{"compound": "amorphous Si3N4 with 4.3 NH2 and 4.3 NH per nm²", "system": "reaction N-H* + MoO2(acac)2 → N-MoO2(acac)* + Hacac (MoO2(acac)2 = bis(acetylacetonato)dioxomolybdenum) at a full inhibitor layer of acetic acid (bound by AcOH + NH2* → C2H3O2* + NH3; 4.3 per nm²), 1.16 nm² cell, gas at 10 Pa", "method": "transition-state theory on ωB97M-V//r2SCAN+rVV10", "remark": "not checked against measurements; an unconfirmed saddle; its edge-sharing tetrahedra may be unusually reactive; one patch of a glass that a learned potential made; the slab has a lower form; with estimated vibrations", "log10 of the site-normalized net reaction rate in s⁻¹ at 150 °C, with competing channels neglected": -15.0, "log10 of the site-normalized net reaction rate in s⁻¹ at 250 °C, with competing channels neglected": -13.0, "log10 of the site-normalized net reaction rate in s⁻¹ at 350 °C, with competing channels neglected": -11.6}
{"compound": "a-SiO2 with an OH site density of 4.1 sites/nm²", "system": "reaction Ru(chd)(CO)3 → Ru(chd)(CO)2* + CO (Ru(chd)(CO)3 = tricarbonyl(1,3-cyclohexadiene)ruthenium) at a full inhibitor layer of (dimethylamino)trimethylsilane (bound by SiMe3(NMe2) + H* → SiC3H9* + C2H7N; 2.8 per nm²), surface cell area 1.45 nm², p = 10 Pa", "method": "transition-state theory on optB88-vdW//r2SCAN+rVV10", "remark": "not checked against measurements; a product has no bond to the surface, and might desorb; from a constrained structure, not a true saddle; one patch of a glass that a learned potential made; the slab has a lower form; with estimated vibrations", "log10 of the site-normalized net reaction rate in s⁻¹ at 150 °C, with competing channels neglected": -16.3, "log10 of the site-normalized net reaction rate in s⁻¹ at 250 °C, with competing channels neglected": -13.2, "log10 of the site-normalized net reaction rate in s⁻¹ at 350 °C, with competing channels neglected": -11.1}